Calculated properties

## ordered Ti4Al1.5Ga1.5 (space group C2/m, no. 12)
vdW-DF2 results
remark: doubtful: it includes the strain energy of another functional's geometry
energy of mixing ΔE_mix (reference states: Ti4Al3 and Ti4Ga3, both in space group P6/mmm): -9.361 meV/atom

## ordered Ti4Al0.5Ga2.5 (space group C2/m, no. 12)
vdW-DF2 results
remark: doubtful: it includes the strain energy of another functional's geometry
energy of mixing ΔE_mix (reference states: Ti4Al3 and Ti4Ga3, both in space group P6/mmm): -4.768 meV/atom